Calculated properties

When the SiH2F + I⁻ channel of DEA to gaseous SiH2FI is calculated with PBE0-D3(BJ)//ωB97X-D3(BJ) (remark: not checked against measurements), the thermodynamic threshold energy at 0 K is 0.29 eV.
We ran r2SCAN-D4//ωB97X-D3(BJ) on the PbI3 + I⁻ channel of DEA to gaseous PbI4 (remark: not checked against measurements) and found that its thermodynamic threshold energy at 0 K is -1.56 eV.
When the ionizing collision of an electron with a free InBrI molecule producing InBr + I⁺ + 2e is calculated with r2SCAN-D4//ωB97X-D3(BJ) (remark: not checked against measurements), the thermodynamic threshold energy at 0 K is 11.47 eV.
When the gas-phase dissociative ionization e⁻ + PHMe2 → PMe2 + H⁺ + 2 e⁻ is calculated with r2SCAN-D4//ωB97X-D3(BJ) (remark: not checked against measurements), the thermodynamic threshold energy at 0 K is 16.82 eV.
We ran r2SCAN-D4//ωB97X-D3(BJ) on the gas-phase dissociative electron attachment e⁻ + GeMe2Br → GeMeBr + CH3⁻ (remark: not checked against measurements) and found that its thermodynamic threshold energy at 0 K is 1.83 eV.
When the gas-phase dissociative electron attachment e⁻ + SiCl2(OtBu) → SiCl2 + OtBu⁻ is calculated with B2GP-PLYP-D3(BJ)//ωB97X-D3(BJ) (remark: not checked against measurements), the thermodynamic threshold energy at 0 K is 1.41 eV.
When the gas-phase dissociative ionization e⁻ + SnCl2(NMe2) → SnCl(NMe2)⁺ + Cl + 2 e⁻ is calculated with B2GP-PLYP-D3(BJ)//ωB97X-D3(BJ) (remark: not checked against measurements; a structure keeps a stray imaginary mode), the thermodynamic threshold energy at 0 K is 10.00 eV.
When the RuFCl2 + F⁻ channel of DEA to gaseous RuF2Cl2 is calculated with CCSD(T)//ωB97X-D3(BJ) (remark: not checked against measurements; some of this molecule's thresholds have a large triples correction; a ground state's spin is unsure), the thermodynamic threshold energy at 0 K is -0.24 eV.
We ran ωB97M-V//ωB97X-D3(BJ) on the gas-phase dissociative electron attachment e⁻ + Ru(CO)3(PH3) → Ru(CO)3⁻ + PH3 (remark: not checked against measurements) and found that its thermodynamic threshold energy at 0 K is -0.10 eV.
When the gas-phase ion-pair formation e⁻ + ZnCl2(C2H4) → ZnCl(C2H4)⁺ + Cl⁻ + e⁻ is calculated with ωB97M-V//ωB97X-D3(BJ) (remark: not checked against measurements), the thermodynamic threshold energy at 0 K is 7.46 eV.
When the gas-phase dissociative electron attachment e⁻ + TiCl4(NCMe) → TiCl3(NCMe)⁻ + Cl (NCMe: acetonitrile) is calculated with PBE0-D3(BJ)//ωB97X-D3(BJ) (remark: not checked against measurements), the thermodynamic threshold energy at 0 K is 1.53 eV.
When the gas-phase dissociative electron attachment e⁻ + Ta(NtBu)F → Ta(NtBu) + F⁻ is calculated with PBE0-D3(BJ)//ωB97X-D3(BJ) (remark: not checked against measurements), the thermodynamic threshold energy at 0 K is 2.90 eV.
We ran ωB97M-V//ωB97X-D3(BJ) on the gas-phase dissociative ionization e⁻ + SiH3(dmp) → SiH3 + dmp⁺ (rearranged) + 2 e⁻ (dmp: 3-dimethylaminopropyl) (remark: not checked against measurements) and found that its thermodynamic threshold energy at 0 K is 8.66 eV.
We ran ωB97M-V//ωB97X-D3(BJ) on the MoBr(CO)3 + Br⁻ channel of DEA to gaseous MoBr2(CO)3 (remark: not checked against measurements; a ground state's spin is unsure) and found that its thermodynamic threshold energy at 0 K is -0.76 eV.
When dissociative electron attachment to gas-phase ZrF2(OH)2 forming OH⁻ and ZrF2(OH) is calculated with B2GP-PLYP-D3(BJ)//ωB97X-D3(BJ) (remark: not checked against measurements), the thermodynamic threshold energy at 0 K is 3.77 eV.
We ran ωB97M-V//ωB97X-D3(BJ) on the gas-phase ion-pair formation e⁻ + SnCl3Br → SnCl2Br⁺ + Cl⁻ + e⁻ (remark: not checked against measurements) and found that its thermodynamic threshold energy at 0 K is 8.47 eV.
When the gas-phase dissociative electron attachment e⁻ + 4-MeOC6H4NH2 → C7H7O⁻ (SMILES COc1cc[c]cc1) + NH2 (parent molecule: 4-methoxyaniline) is calculated with PBE0-D3(BJ)//ωB97X-D3(BJ) (remark: not checked against measurements), the thermodynamic threshold energy at 0 K is 3.48 eV.
When the gas-phase dissociative ionization e⁻ + SnCl2(PMe3) → SnCl2 + PMe3⁺ + 2 e⁻ is calculated with B2GP-PLYP-D3(BJ)//ωB97X-D3(BJ) (remark: not checked against measurements), the thermodynamic threshold energy at 0 K is 8.88 eV.
We ran r2SCAN-D4//ωB97X-D3(BJ) on the dissociative attachment of a free electron to RuS2 (gas phase, products RuS⁻ and S) (remark: not checked against measurements; a ground state's spin is unsure) and found that its thermodynamic threshold energy at 0 K is 2.40 eV.
When the ionizing collision of an electron with a free InClBr molecule producing InBr + Cl⁺ + 2e is calculated with PBE0-D3(BJ)//ωB97X-D3(BJ) (remark: not checked against measurements), the thermodynamic threshold energy at 0 K is 14.96 eV.
We ran r2SCAN-D4//ωB97X-D3(BJ) on the gas-phase dissociative electron attachment e⁻ + MoCl4(NEt2) → MoCl3(NEt2) + Cl⁻ (remark: not checked against measurements) and found that its thermodynamic threshold energy at 0 K is -0.99 eV.
When the gas-phase dissociative ionization e⁻ + V(NEtMe)4 → V(NEtMe)3⁺ (rearranged) + NEtMe + 2 e⁻ is calculated with B2GP-PLYP-D3(BJ)//ωB97X-D3(BJ) (remark: not checked against measurements; spin-contaminated), the thermodynamic threshold energy at 0 K is 8.63 eV.
When the gas-phase ion-pair formation e⁻ + AuMe(PMe3) → AuMe⁻ + PMe3⁺ + e⁻ is calculated with r2SCAN-D4//ωB97X-D3(BJ) (remark: not checked against measurements), the thermodynamic threshold energy at 0 K is 8.93 eV.
We ran ωB97M-V//ωB97X-D3(BJ) on the gas-phase dissociative ionization e⁻ + ZrCpMe3 → ZrCpMe2⁺ + CH3 + 2 e⁻ (remark: not checked against measurements) and found that its thermodynamic threshold energy at 0 K is 9.02 eV.